Calculated properties

At the HSE06 (relaxed in HSE06) level, N on O's site in amorphous InGaZnO4 (mean over sites) (remark: a learned potential made the glass; not checked against measurements, and a related check on crystals missed) shows an effective correlation energy U of 0.15 eV.
According to HISS, the C interstitial near the SiO2/4H-SiC(11-20) interface (0.9 Å into the amorphous SiO2 from interface 1, bonded to 1 C + 1 O at charge +2, bonded to 1 O at charge -2) (remark: one site in one model; includes a wider rearrangement of the stack; the defect moves or rebonds away from this site; the same calculation in HSE06 missed its lab check) has an effective correlation energy U (charge +1) of -1.22 eV.
According to HSE06 hybrid DFT, interstitial H near the interface of Al2O3 on As-terminated In0.5Ga0.5As(001) (in In0.5Ga0.5As at a distance of 1.6 Å from its lower As-terminated (001) interface with Al2O3 (no. 2), 1-fold As-coordinated at q = +1, 1-fold at q = -1) (remark: one site in one model; its depth differs with its charge; this method missed its lab check) has an effective correlation energy U (charge 0) of -0.14 eV.
According to DD-PBE0, N on O's site in amorphous In-Ga-Zn oxide (In:Ga:Zn = 2:2:1) (at an O site originally bonded to Ga at 1.79 Å, In at 2.10 Å, In at 2.12 Å) (remark: a learned potential made the glass; not checked against measurements, and a related check on crystals missed; a single hole may be bound too weakly; one site in one model) has an effective correlation energy U of 1.32 eV.
According to DD-PBE0, amorphous indium zinc oxide (1:3 In:Zn) with one O replaced by N (local environment of the original O: three Zn–O bonds (1.93, 1.96, 2.19 Å), one In–O bond (2.17 Å)) (remark: a learned potential made the glass; not checked against measurements, and a related check on crystals missed; a single hole may be bound too weakly; one site in one model) has an effective correlation energy U of -0.23 eV.
According to r2SCAN meta-GGA, an N vacancy near the interface of Al2O3 on GaN(0001) (6.1 Å into the GaN from interface 2, the N face, (000-1), of GaN against Al2O3, at a site bonded to 4 Ga) (remark: one site in one model; the same calculation in HSE06 missed its lab check) has an effective correlation energy U (charge +1) of 2.41 eV and an effective correlation energy U (charge 0) of 0.17 eV.
At the HSE06 hybrid DFT level, the O-site N dopant in amorphous InGaZnO (In/Ga/Zn = 1/3/2) (at an O site with original Ga–O bond lengths of 1.87, 1.87 and 1.88 Å) (remark: a learned potential made the glass; not checked against measurements, and a related check on crystals missed; a single hole may be bound too weakly; one site in one model) shows an effective correlation energy U of 0.76 eV.
At the HISS level, a Si dangling bond (backed by three Si, a centre of the Pb family) near the interface of SiO2 on Si(110) (0.9 Å into the Si from interface 2) (remark: one site in one model; the same calculation in HSE06 failed its lab check) shows an effective correlation energy U (charge 0) of 1.23 eV.
At the HISS level, amorphous gallium zinc oxide (5:1 Ga:Zn) with one O replaced by N (at an O site with original Ga–O bond lengths of 1.83, 1.84 and 1.92 Å) (remark: a learned potential made the glass; not checked against measurements, and a related check on crystals missed; a single hole may be bound too weakly; one site in one model) shows an effective correlation energy U of 0.19 eV.
According to HSE06 (relaxed in HSE06), amorphous gallium zinc oxide (2:1 Ga:Zn) with one O replaced by N (at an O site with original Ga–O bond lengths of 1.87, 1.90 and 1.94 Å) (remark: a learned potential made the glass; not checked against measurements, and a related check on crystals missed; one site in one model) has an effective correlation energy U of 0.47 eV.
According to HSE06 hybrid DFT, an O vacancy near the interface of the (001) face of monoclinic HfO2 on amorphous SiO2 (within a-SiO2, 3.4 Å beyond interface 1, first shell of 2 Si) (remark: one site in one model; this method missed its lab check) has an effective correlation energy U (charge +1) of -0.66 eV, an effective correlation energy U (charge 0) of 3.96 eV and an effective correlation energy U (charge -1) of -0.17 eV.
According to DD-PBE0, oxygen interstitial (O_i) in amorphous In2O3 (peroxo species when q = 0, r(O–In) = 2.21, 2.45, 2.57 Å and, for the partner atom, r(O′–In) = 2.18, 2.23 Å) (remark: a learned potential made the glass; not checked against measurements, and a related check on crystals missed; a single hole may be bound too weakly; one site in one model; a lower form of another sort isn't counted) has an effective correlation energy U of -1.25 eV.
At the HISS level, interstitial oxygen near the interface of SiO2 on Si3N4 (on the a-SiO2 side, 1.9 Å from interface 1, bonds to Si: 2 at charge +2, 2 at charge -2) (remark: one site in one model; includes a wider rearrangement of the stack; the defect moves or rebonds away from this site; the same calculation in HSE06 missed its lab check) shows an effective correlation energy U (charge -1) of -2.28 eV.
According to TASK, interstitial-type H defect near the boundary of non-crystalline Al2O3 on non-crystalline InGaZn4O7 (2.2 Å deep in the amorphous InGaZn4O7 measured from interface #1, number of bonds: 1 to O for charge +1 e, 2 to Ga for charge -1 e) (remark: one site in one model; the same calculation in HSE06 missed its lab check) has an effective correlation energy U (charge 0) of -4.10 eV.
According to HSE06 hybrid DFT, amorphous indium gallium oxide (3:1 In:Ga) with one O replaced by N (on a host O site, original nearest neighbours Ga (1.84 Å), Ga (1.98 Å), In (2.24 Å) and In (2.43 Å)) (remark: a learned potential made the glass; not checked against measurements, and a related check on crystals missed; a single hole may be bound too weakly; one site in one model) has an effective correlation energy U of -0.55 eV.